Calculated properties

LaY2InN [P4/mmm]
functional: DFT-r2SCAN
mean density of states in a window of roughly ±0.4 eV centred on E_F: 0.419 states/eV per atom
Voigt–Reuss–Hill shear modulus: 57.70 GPa
Young's modulus (Voigt–Reuss–Hill average): 140.6 GPa
frequency of the highest optical mode at Γ in the computed cell: 369.2 1/cm
polycrystalline Poisson's ratio ν (Hill average): 0.218
polycrystalline longitudinal elastic wave velocity v_l: 5.095 km s⁻¹

Zr6Ag3Al2In [No. 65]
functional: DFT-r2SCAN
mean density of states in a window of roughly ±0.4 eV centred on E_F: 0.729 states/eV per atom
frequency of the highest optical mode at Γ in the computed cell: 291.5 1/cm
energy of mixing ΔE_mix (reference states: Zr2AgAl and Zr2AgIn, both in space group P4/mmm): 8.777 meV/atom

V3Se2 [No. 139]
functional: DFT (LDA)
mean density of states in a window of roughly ±0.4 eV centred on E_F: 0.811 states/eV per atom

Ge2Se [No. 11]
functional: r²SCAN+rVV10
mean density of states in a window of roughly ±0.4 eV centred on E_F: 0.064 states/eV per atom
frequency of the highest optical mode at Γ in the computed cell: 309.3 1/cm

Sn5GeSi3C3 [Cm], -1% biaxial strain in the (010) plane
functional: r²SCAN+SOC
mean density of states in a window of roughly ±0.4 eV centred on E_F: 0.083 states/eV per atom

TiPt4 [I4/m]
functional: optB88-vdW
mean density of states in a window of roughly ±0.4 eV centred on E_F: 1.119 states/eV per atom

Ta4ZrNbW2Co4 [No. 38], +1.5% (001) biaxial strain
functional: DFT-r2SCAN
mean density of states in a window of roughly ±0.4 eV centred on E_F: 0.872 states/eV per atom
energy difference ΔE with respect to the unstrained lattice: 6.062 meV/atom
mean biaxial stress (tension positive): 4.002 GPa

Mg6NiPtPd4 [I4/mmm], +0.8% uniaxial strain along [001]
functional: r²SCAN+SOC
mean density of states in a window of roughly ±0.4 eV centred on E_F: 0.288 states/eV per atom

HfGe [P21/m]
functional: rev-vdW-DF2
mean density of states in a window of roughly ±0.4 eV centred on E_F: 0.357 states/eV per atom

ZnHg2Te3 [I212121]
functional: DFT-PBEsol
mean density of states in a window of roughly ±0.4 eV centred on E_F: 0.069 states/eV per atom

TaNbC [Cm]
functional: DFT-HSE06
mean density of states in a window of roughly ±0.4 eV centred on E_F: 0.311 states/eV per atom
Voigt–Reuss–Hill shear modulus: 144.1 GPa
Young's modulus (Voigt–Reuss–Hill average): 368.5 GPa
frequency of the highest optical mode at Γ in the computed cell: 689.9 1/cm
energy of mixing ΔE_mix (reference states: Nb2C and Ta2C, both in space group P-31m): -3.453 meV/atom
polycrystalline Poisson's ratio ν (Hill average): 0.279

TiVC [No. 122]
functional: DFT-HSE06
mean density of states in a window of roughly ±0.4 eV centred on E_F: 0.368 states/eV per atom

Ag2Cu2Al5In3 [No. 42]
functional: DFT-PBEsol
mean density of states in a window of roughly ±0.4 eV centred on E_F: 0.311 states/eV per atom
frequency of the highest optical mode at Γ in the computed cell: 276.6 1/cm
energy of mixing ΔE_mix (reference states: AgCuIn4 and AgCuAl4, both in space group P4/mmm): 48.67 meV/atom

CoPd2Ni3As3 [Amm2]
functional: DFT-PBEsol
mean density of states in a window of roughly ±0.4 eV centred on E_F: 0.508 states/eV per atom
Voigt–Reuss–Hill shear modulus: 38.64 GPa
Young's modulus (Voigt–Reuss–Hill average): 108.4 GPa
frequency of the highest optical mode at Γ in the computed cell: 281.8 1/cm
energy of mixing ΔE_mix (reference states: CoNiAs and PdNiAs, both in space group P-62m): -3.219 meV/atom
polycrystalline Poisson's ratio ν (Hill average): 0.403

AlIn2As3 [No. 182]
functional: DFT-PBEsol
mean density of states in a window of roughly ±0.4 eV centred on E_F: 0.392 states/eV per atom
frequency of the highest optical mode at Γ in the computed cell: 205.2 1/cm
energy of mixing ΔE_mix (reference states: AlAs and InAs, both in space group P63/mmc): 53.38 meV/atom

CoNi3Cu2In2 [No. 69]
functional: DFT-PBEsol
mean density of states in a window of roughly ±0.4 eV centred on E_F: 0.860 states/eV per atom
spin polarisation near the Fermi level: -31.20 %
Voigt–Reuss–Hill shear modulus: 63.93 GPa
Young's modulus (Voigt–Reuss–Hill average): 169.7 GPa
frequency of the highest optical mode at Γ in the computed cell: 270.2 1/cm
largest atomic spin magnetic moment: 0.741 μ_B

LuTi2Co3 [No. 123]
functional: DFT-PBEsol
mean density of states in a window of roughly ±0.4 eV centred on E_F: 0.908 states/eV per atom
spin polarisation near the Fermi level: -2.12 %
largest atomic spin magnetic moment: 0.245 μ_B

AgSbAsF12 [No. 1]
functional: DFT (LDA)
mean density of states in a window of roughly ±0.4 eV centred on E_F: 0.240 states/eV per atom

Pt4S3Se5 [P3m1]
functional: DFT (LDA)
mean density of states in a window of roughly ±0.4 eV centred on E_F: 0.216 states/eV per atom

AgAlTeSe [Pm]
functional: r²SCAN+rVV10
mean density of states in a window of roughly ±0.4 eV centred on E_F: 0.061 states/eV per atom

Ti2Mo2S5Se3 [P3m1]
functional: DFT (LDA)
mean density of states in a window of roughly ±0.4 eV centred on E_F: 0.294 states/eV per atom

NbMo5W2 [P-4m2]
functional: DFT-PBEsol
mean density of states in a window of roughly ±0.4 eV centred on E_F: 0.658 states/eV per atom
Voigt–Reuss–Hill shear modulus: 102.4 GPa
Young's modulus (Voigt–Reuss–Hill average): 273.0 GPa
frequency of the highest optical mode at Γ in the computed cell: 305.8 1/cm
polycrystalline Poisson's ratio ν (Hill average): 0.333
polycrystalline longitudinal elastic wave velocity v_l: 5.781 km s⁻¹

Ti8Mo2NiPd [No. 139]
functional: DFT-r2SCAN
mean density of states in a window of roughly ±0.4 eV centred on E_F: 1.274 states/eV per atom

molybdenum triselenide (MoSe3) [No. 14]
functional: optB88-vdW
mean density of states in a window of roughly ±0.4 eV centred on E_F: 0.443 states/eV per atom